Simulation summary

* silver scandium tin selenide (Ag3Sc2SnSe6) [C2/m]: r2SCAN electrons per atom (filled shells, Se 4p) 4.8, band centre from the Fermi level (filled shells, Se 4p) -3.14 eV
* intermetallic BaPt2Ga2 [Fddd]: r2SCAN electrons per atom (filled shells, Ba 5p) 6.0, band centre from the Fermi level (filled shells, Ba 5p) -13.68 eV, electrons per atom (filled shells, Pt 5d) 9.1, band centre from the Fermi level (filled shells, Pt 5d) -3.50 eV, electrons per atom (filled shells, Ga 4s) 1.3, band centre from the Fermi level (filled shells, Ga 4s) -6.70 eV
* cerium ruthenium hydride (CeRuH5) [Immm]: r2SCAN electrons per atom (filled shells, H 1s) 1.1, band centre from the Fermi level (filled shells, H 1s) -4.53 eV
* intermetallic Hf2Mn7 [C2/m]: r2SCAN electrons per atom (filled shells, Hf 5d) 3.3, band centre from the Fermi level (filled shells, Hf 5d) -2.06 eV, electrons per atom (filled shells, Mn 3d) 5.7, band centre from the Fermi level (filled shells, Mn 3d) -2.74 eV